Calculated properties

We ran r2SCAN meta-GGA on CrRuB8 (P21/c) and found that its bulk modulus is 266 GPa.
When Cu8Cd15In8BPS31 (P1) is calculated with r2SCANh, the formation energy from the elements is -0.7 eV/atom.
When NiPRu(110) (F-43m) (no spin) is calculated with r2SCAN meta-GGA, the vacuum work function is 4.8 eV.
We ran r2SCAN+rVV10 on Mo10Nb4P7S14 (P321) and found that its net magnetization is 0.0 μB/atom.
When Li4N6Si2Sr3 (C2/m) is calculated with HSE06 hybrid DFT, the computed E_gap is 3.2 eV.
We ran DFT (PBEsol) on Li6O6W(10-11) (R-3) and found that its ionization potential is 5.0 eV.
When CdCl2 (cadmium chloride) (R-3m) is calculated with r2SCAN+rVV10, averaged at 300 K, the ⟨mh*⟩ is 1.70 m0.
We ran r2SCAN meta-GGA on CoNiSi2 (P21) and found that its D_calc is 6.71 g/cc, its decomposition energy ΔEd (compound minus competing phases) is 36 meV per atom, its cohesive energy is 5.12 eV/atom and its DOS(EF) is 0.40 per eV per atom.
When HgSc2Se4 (Fd-3m) is calculated with r2SCAN meta-GGA, the net magnetization is 0.0 μB/atom.
We ran r2SCAN+rVV10 on Bi12Ca2Se21 (R-3) and found that its formation energy from the elements is -0.6 eV/atom.
We ran HSE06+D3 on CsAlTe2 (I-42d) and found that its computed Eg^dir is 3.07 eV, its computed electronic band gap Eg with SOC included is 2.92 eV, its D_calc is 4.69 g/cc and its decomposition energy ΔEd (compound minus competing phases) is 47 meV per atom.
We ran r2SCAN meta-GGA on BF8KMg2(001) (C2/m) and found that its ionization potential is 7.8 eV.
We ran r2SCAN+U on MgMn2O3 (P-3m1) and found that its G is 84 GPa and its Young's modulus (Y) is 215 GPa.
When SbSe (R-3m) is calculated with r2SCAN+D4, the D_calc is 6.15 g/cc, the decomposition energy ΔEd (compound minus competing phases) is 107 meV per atom and the DOS(EF) is 0.65 per eV per atom.
We ran vdW-DF-cx on ThTe3 (thorium tritelluride) (P21/m) and found that its volume is 34 Å^3/atom.
We ran r2SCAN meta-GGA on La2OTe2 (Pnma) and found that its volume is 30 Å^3/atom.
When CHfN4Sc3Zr (R3m) is calculated with r2SCAN meta-GGA, the G is 178 GPa and the Young's modulus (Y) is 424 GPa.
When Bi2O4Sr (C2/m) is calculated with r2SCAN+U, the volume is 20 Å^3/atom.
We ran DFT (PBEsol) on Ba5Nb3Sc2Te5 (I4/mmm) and found that its net magnetization is 0.0 μB/atom.
When Cl8In2Mg3 (P63/mmc) is calculated with r2SCAN+rVV10, the average surface energy of the equilibrium crystal shape is 0.16 J m-2, the relative area of the most exposed facet family in the Wulff construction is 59 %, the equilibrium crystal shape (ECS) flatness is 3.03, the Wulff shape elongation is 1 and the 5 nm particle formation energy is -1.767 eV/atom.
We ran r2SCAN meta-GGA on Zr5Ni2Sb (I4/mcm) and found that its net magnetization is 0.0 μB/atom.
When BBa2H7 (P3m1) is calculated with r2SCAN+rVV10, the bulk modulus is 34 GPa.
When the (001) surface of HfTaP2 (Pmmn) is calculated with r2SCAN meta-GGA, the vacuum work function is 5.4 eV.
When BiS3Y (Pnma) is calculated with r2SCAN+rVV10, the bulk modulus is 61 GPa.